- Mo2SSeTe2 (space group Cm), sheet, 1 layer: rVV10 (remark: doubtful) ionization potential 5.26 eV
- SnPtSe, film with its surfaces parallel to the (100) planes, approx. thickness 9 Å, Si instead of the outermost Sn: LDA electron affinity 4.97 eV
- FeSeS (space group P213), (001) surface, 5.5 Å film: HSE12 ionization potential 6.35 eV
- Ba8As4SeS (space group F-43m): r2SCAN formation energy -1.55 eV/atom